First-principles data

compound & system & theory & remark & result \\
\hline
amorphous HfO2 with 6.7 OH per nm² & reaction HfCl4 → HfCl4* (between the inhibitors) at a full inhibitor layer of pinacolborane (bound by HBpin + H* → BC6H12O2* + H2; 3.3 per nm²), less one molecule per cell,, 1.19 nm² cell & optB88-vdW//r2SCAN+rVV10 & not checked against measurements; one patch of a glass that a learned potential made & reaction energy (from the separated reactants to the adsorbed products) -1.79 eV \\
clean TiC(100) & reaction Ru(tmm)(CO)3 → C7H5O3Ru* + H* (by C-H scission; Ru(tmm)(CO)3 = tricarbonyl(trimethylenemethane)ruthenium), in-plane cell area 1.21 nm² & rev-vdW-DF2//r2SCAN+rVV10 & not checked against measurements & reaction energy (from the separated reactants to the adsorbed products, with the surface annealed) -0.15 eV \\